DFT results

r2SCAN+SOC gives the (100) surface of ZrTaC2 (P4/nmm) (8.0 Å film) (remark: doubtful: it includes the strain energy of another functional's geometry) a surface energy per unit area of 3.29 J/m².
PBEsol gives the (100) facet of tetragonal Hf$_{2}$N$_{4}$NbZr (I$\bar{4}$m2) (11.2 Å thick film) a workfunction of 2.52 eV.